Calculated properties

| Formula | System | Method | Remark | Core-level Mo 3d5/2 binding energy (from the Fermi level, calibrated to one measured line) [eV] | Core-level Mo 3d5/2 binding-energy shift (relative to the substrate's own line) [eV] |
|---|---|---|---|---|---|
| Mo(110) surface with a 1/2 ML (2×1) oxygen overlayer in threefold sites | surface Mo atom (bonded to 2 O and 10 Mo, and to N of the adsorbate; 1.0 Å below the adsorbate-free surface's top heavy atom) beside intact adsorbed N2O, coverage 0.89 per nm² | RPBE ΔSCF on r2SCAN+rVV10 geometries | at best metastable, as a reacted form is lower | 228.39 | 0.49 |